1. Li2InGaSe4 (I-4), neutral In vacancy, 40-atom cell: r²SCAN M<sub>tot</sub> per cell 1 μB, maximum local spin moment 0.135 μB
2. Ti<sub>2</sub>Ru<sub>3</sub>Ga (P-3m1), (10-10) facet, 3.7 Å thin film: MS-B86bl computed electronic band gap 0.00 eV
3. SrLaAg2Ge2 (P-3m1), neutral C interstitial, 24-atom cell: GGA-PBEsol largest host-atom relaxation distance 0.380 Å
4. LaAu<sub>3</sub>As<sub>2</sub> (P-1), (010) facet, 14.1 Å thin film: HSE computed electronic band gap 0.00 eV
5. Ti2FePtSb2 (I-42d), (110) surface, 6.4 Å film: r²SCAN electron affinity χ 4.21 eV
6. NbAgGa<sub>2</sub> (P4/mmm), Ge on the Ga site, on 1 of 16 sublattice sites: GGA-PBEsol ΔE<sub>sub</sub> 0.41 eV
7. Ca3Au8Sn3 (P-1), neutral Au-on-Sn antisite (8-fold site), 28-atom cell: r²SCAN mean outward displacement of first-shell atoms from the defect site 0.015 Å, largest host-atom relaxation distance 0.142 Å
8. Au<sub>2</sub>InBi (P-6m2): vdW-DF-cx (remark: doubtful: it includes the strain energy of another functional's geometry) energy of mixing ΔE<sub>mix</sub> (reference states: AuBi and AuIn, both in space group P63/mmc) 13.02 meV per atom
9. ordered Sn<sub>0.25</sub>Si<sub>0.75</sub> (P-4m2), Ga on the Sn site (site 2 of 2), on 1 of 6 sublattice sites: HSE (remark: doubtful: the k-mesh, or the interpolation on it, may be too coarse) ΔE<sub>sub</sub> 0.02 eV
10. TlMnSbI<sub>6</sub> (P312): r2SCAN+rVV10 maximum local spin moment 4.617 μB
11. ordered Hf<sub>0.5</sub>Zr<sub>1.5</sub>Au (P4mm), (110) facet, 9.2 Å thin film: optB86b-vdW workfunction 4.02 eV
12. cotunnite lead(II) chloride, (100) facet, 7.7 Å thin film: HSE computed electronic band gap 4.52 eV; vs lab value: bulk PbCl2 (orthorhombic, Pnma): band gap 4.86 eV (5 K, from n=1 and n=2 excitons, assumed hydrogenic, exciton series)